Calculated properties

Q: What does HSE06@PBE give for the (010) face of NbTaO5 in P21/m (9.6-Å-thick slab)?
A: The CBM depth below vacuum is 3.3 eV.

Q: What does LDA give for the (010) face of KCl2 in C2/m (8.6-Å-thick slab)?
A: The CBM depth below vacuum is 3.9 eV.

Task: estimate the PBEsol result for the (11-20) face of TlBa2PCl2 in P-6m2 (4.4-Å-thick slab).
Answer: CBM depth below vacuum 2.5 eV

Task: estimate the HISS+SOC result for the (010) face of B4PAs2Sb in Cm (8.5-Å-thick slab).
Answer: CBM depth below vacuum 4.4 eV